First-principles data

| Formula | Space group | System | Functional | Remark | Result |
|---|---|---|---|---|---|
| DyLi<sub>3</sub>Sb<sub>2</sub> | P-3m1, no. 164 | Sn incorporated on the Sb sublattice, defect formation energy minimized over growth conditions | r²SCAN with HSE06 band edges | further charges may be stable | formation energy with Fermi level at valence band top (charge -1) 0.14 eV |
| Ge | - | complex of B at a substitutional site and a F interstitial | DFT (r2SCAN) | - | metastable transition level above valence band (-1/-2) 0.22 eV |
| BiOSe | I4/mmm, no. 139 | neutral vacancy on the O sublattice, in the oxygen-rich limit | DFT (r2SCAN) | - | formation energy 3.44 eV |
| B<sub>3</sub>S<sub>10</sub>Tl<sub>3</sub> | P-1, no. 2 | (101) facet, top layer Tl, then 2 Tl | DFT (r2SCAN) | - | tensile surface stress averaged over directions 0.2 N/m |
| FO<sub>3</sub>PSn | P2<sub>1</sub>/c, no. 14 | vacancy on the F sublattice, defect formation energy minimized over growth conditions | r²SCAN+rVV10 with HSE06 band edges | - | formation energy with Fermi level in mid gap 0.99 eV |
| Ca<sub>5</sub>N<sub>6</sub>Si<sub>2</sub> | C2/m, no. 12 | (001) facet, top layer half a plane of Ca, then Si | DFT (r2SCAN) | The ionisation energy lies outside the usual range, so it may be wrong | surface energy 1.56 J/m2 |
| Mg<sub>3</sub>Nb<sub>2</sub>O<sub>8</sub> | Cmce, no. 64 | Li incorporated on the Mg sublattice, crystallographic site 8e, x/a = 0.25, y/b = 0.13, z/c = 0.25 | r²SCAN with HSE06 band edges | further charges may be stable | unpaired electrons (charge 0) 1; unpaired electrons (charge -1) 0.00 |
| AsInS<sub>3</sub> | Cmc2<sub>1</sub>, no. 36 | Sn incorporated on the In sublattice, defect formation energy minimized over growth conditions | r²SCAN+rVV10 with HSE06 band edges | - | formation energy with Fermi level at valence band top (charge +1) -0.45 eV; formation energy with Fermi level at valence band top (charge 0) 0.75 eV; formation energy with Fermi level at valence band top (charge -1) 1.49 eV |
| changchengite (BiIrS) | - | P incorporated on the S sublattice, defect formation energy minimized over growth conditions | r²SCAN with HSE06 band edges | - | formation energy with Fermi level in mid gap 1.00 eV |
| m-HfO<sub>2</sub> | - | complex of Sc incorporated on the Hf sublattice and Sr incorporated on the Hf sublattice | DFT (r2SCAN) | the host may rearrange around Sc_Hf–Sr_Hf(-1); the host may rearrange around Sr_Hf(0) | binding energy (positive if they attract) (Sc_Hf(-1) + Sr_Hf(0) → Sc_Hf–Sr_Hf(-1)) 0.58 eV |
| BiLu<sub>2</sub>O<sub>2</sub> | I4/mmm, no. 139 | (001) facet, top layer half a plane of Bi, then Lu | DFT (r2SCAN) | - | tensile surface stress averaged over directions 0.2 N/m |
| Y₃MnB₇ | Cmcm, orthorhombic | (100) facet, Y₃MnB₇ termination above Y₃MnB₇ | DFT (r2SCAN) | - | outer atoms move out from slab middle (Y) 0.20 Å; outer atoms move out from slab middle (Mn) -0.04 Å |
| ZrGa | I41/amd | (001) surface, ending in Zr over Ga | DFT (r2SCAN) | - | work function 3.15 eV |
| Ga<sub>0.109</sub>Al<sub>0.891</sub>As | F-43m, no. 216 | random solid solution | DFT (r2SCAN) | - | volume 22.9 Å³/atom |
| Al<sub>5</sub>Bi<sub>3</sub>O<sub>12</sub> | Ia-3d, no. 230 | Pb incorporated on the Bi sublattice | hybrid DFT (HSE06) | further charges may be stable | transition level above valence band (+1/-1) 1.07 eV; transition level below conduction band (+1/-1) 3.30 eV |
| AsIn | - | Na interstitial, defect formation energy minimized over growth conditions | r²SCAN+rVV10 with HSE06 band edges | - | formation energy with Fermi level in mid gap 0.11 eV |